DFT results

Crystal & Space group & System & Method & Remark & Result \\
\hline
tetragonal Al₃Co₂Mn & P4/mmm, No. 123 & - & r2SCAN & - & maximum phonon frequency 418 cm⁻¹; phonon band centre 269 cm⁻¹; first-moment Debye temperature 516 K; widest gap in the phonon density of states 27 cm⁻¹; energy of zero-point lattice vibrations 50.0 meV per atom; isochoric specific heat capacity (298 K) 0.509 J g⁻¹ K⁻¹ \\
monoclinic Ba₄Ir₃O₁₂Y & C2/m, No. 12 & - & r2SCAN & has imaginary modes; without LO-TO splitting & ω_max(Γ) 798 cm⁻¹ \\
KBaPO4 & Pnma & electrons & HSE06 with spin–orbit coupling & - & maximum PF/τ at 300 K 2.9 ×10¹⁰ W/(m K² s); maximum PF/τ at 600 K 7.9 ×10¹⁰ W/(m K² s); maximum PF/τ at 900 K 14 ×10¹⁰ W/(m K² s) \\
monoclinic O₃PdSe & P2₁/m, No. 11 & selenium 3d core state, reference: 2H-NbSe2, in space group 194 & r2SCAN & - & binding energy below the valence band edge 57.50 eV; XPS chemical shift 4.40 eV; initial-state core-level shift 3.11 eV; core-hole screening contribution to the binding energy shift 1.29 eV \\
CsC4O3N2H4I & P-1 & electrons & r2SCAN with spin–orbit coupling & The electrons are so heavy that they may hop rather than move in bands, which the calculation assumes & Seebeck coefficient (1e+18 cm⁻³ doping, 600 K) -738 μV/K; Seebeck coefficient (1e+19 cm⁻³ doping, 600 K) -539 μV/K; Seebeck coefficient (1e+20 cm⁻³ doping, 600 K) -340 μV/K; Seebeck coefficient (1e+21 cm⁻³ doping, 600 K) -136 μV/K \\
L12 Al₃Lu & - & holes in the valence band & HSE06 with spin–orbit coupling & - & Seebeck coefficient (1e+18 cm⁻³ doping, 600 K) 1 μV/K; Seebeck coefficient (1e+19 cm⁻³ doping, 600 K) 1 μV/K; Seebeck coefficient (1e+20 cm⁻³ doping, 600 K) 1 μV/K; Seebeck coefficient (1e+21 cm⁻³ doping, 600 K) 1 μV/K \\
monoclinic Ba₃Cu₂Rb₂S₁₀Sb₂ & C2/m, No. 12 & - & r2SCAN+rVV10 & - & Rb root mean square displacement (1D RMSD) at 298 K 0.150 Å; Ba root mean square displacement (1D RMSD) at 298 K 0.123 Å; Cu root mean square displacement (1D RMSD) at 298 K 0.141 Å; Sb root mean square displacement (1D RMSD) at 298 K 0.110 Å; S root mean square displacement (1D RMSD) at 298 K 0.128 Å \\
β-AgO₃V & Cm, No. 8 & holes in the valence band & r2SCAN with spin–orbit coupling & The holes are so heavy that they may hop rather than move in bands, which the calculation assumes & maximum PF/τ at 300 K 9.1 ×10¹⁰ W/(m K² s); maximum PF/τ at 600 K 11 ×10¹⁰ W/(m K² s); maximum PF/τ at 900 K 12 ×10¹⁰ W/(m K² s) \\